Computed values

Crystal	Space group	Case	Method	Work function φ [eV]
Ta2Hf5C6O2	R-3m, #166	(0001) surface plane	r2SCAN	5.1
GaIr	P2_13, #198	(210) surface plane	r2SCAN	4.6
Sm5Pt2Bi	I4/mcm	(001) surface	r2SCAN	3.6
Pt5ThSi	P4/mmm, #123	(001) surface plane	r2SCAN	5.3
Sc3Ta3Os8Sn2	Pm-3m	(211) surface	r2SCAN+rVV10	4.3
TiPd12	Im-3	(211) surface	r2SCAN	4.7
CoFeSi2	P2_1, #4	(10-1) surface plane	r2SCAN	4.7
Au7Hf2Y	P4/mmm, #123	(001) surface plane	r2SCAN	4.5
PdY2	Pnma, #62	(210) surface plane	r2SCAN	3.4
Au3Cu	I-43m, #217	(310) surface plane	r2SCAN	5.0
MnCu2SrN2	P4/nmm, #129	(103) surface plane	r2SCAN	3.5
Be3Hf2Na	R-3m, #166	(0001) surface plane	r2SCAN	2.4
PdY	Pm-3m, #221	(221) surface plane	r2SCAN	3.1
Pt6Ir2V	P-31m, #162	(0001) surface plane	r2SCAN	5.3
Pd2YSi	Pnma, #62	(211) surface plane	PBEsol	4.1
Ni2Y3	C2/m, #12	(20-3) surface plane	r2SCAN	2.8
AgSb2Se6	P-31m, #162	(0001) surface plane	r2SCAN+rVV10	5.6
PrCoSn2	P21/m	(010) surface	r2SCAN	4.1
CdLaSb2	P4/nmm, #129	(110) surface plane	r2SCAN+rVV10	3.6
BaAu	Cmcm	(150) surface	r2SCAN	2.3
Ag3SbTe4	C2/m	(20-1) surface	r2SCAN+rVV10	5.1
BiNiLa3	Pnma, #62	(011) surface plane	r2SCAN	2.7
V3Si5As	C2	(20-1) surface	r2SCAN+rVV10	4.5
FeRuPtGe	Pmn21	(100) surface	r2SCAN	4.7